DFT results

formula; system; theory; remark; result
an isolated pair of neutral H and Ar atoms; lowest electronic state found, relative to the separate atoms; scalar-relativistic MP2; not checked against measurements; "interaction energy (0.6 Å apart) 39.98 eV; interaction energy (0.7 Å apart) 23.75 eV; interaction energy (0.8 Å apart) 14.75 eV; interaction energy (0.9 Å apart) 9.742 eV; interaction energy (1 Å apart) 6.899 eV; interaction energy (1.1 Å apart) 5.103 eV"
a-GaZnO (Ga:Zn = 1:1); "O atom (neighbours Ga at 1.79 Å (which has 4 O), Zn at 1.93 Å (3 O), Zn at 1.96 Å (4 O); 3.35 Å from the defect) at an O vacancy (charge +1; the missing O was bonded to 4 Zn; nearest metals Zn at 1.9 Å, Zn at 1.9 Å, Zn at 2.1 Å, Zn at 2.8 Å and Ga at 3.3 Å)"; r²SCAN; "not checked against measurements; a learned potential made the glass; this form is never the stable one in HSE06"; "isotropic ¹⁷O hyperfine coupling -43.1 MHz; principal ¹⁷O hyperfine value (smallest in size) -32.9 MHz; principal ¹⁷O hyperfine value (middle in size) -33.2 MHz; principal ¹⁷O hyperfine value (largest in size) -63.3 MHz"
SiH2I2 adsorption on Si-terminated MnP-type RhSi(011), axes ordered b < a < c; -; rev-vdW-DF2; "this method missed its lab check on binding energies; some starts fell apart, so it may be short-lived"; "harmonic free energy of adsorption at 10 Pa (200 °C) 0.50 eV; harmonic free energy of adsorption at 10 Pa (300 °C) 0.76 eV; harmonic free energy of adsorption at 10 Pa (400 °C) 1.02 eV"
amorphous Al2O3 with 7.2 OH per nm²; "C atom (in C3H7Cl2Si; bonded to 3 H and C) of reacted Si(nPr)Cl3 (split into C3H7Cl2Si (on O) and Cl (with no bond to the surface)), coverage 0.90 per nm²"; PBEsol ΔSCF on r2SCAN+rVV10 geometries; "its lab check passed, but had no case like this; one small patch, and a learned potential made the glass; the surface is metastable, as it has a lower form; other products may be lower"; core-level C 1s binding energy (from the vacuum level of the adsorbate-free surface, calibrated to one measured line) 289.84 eV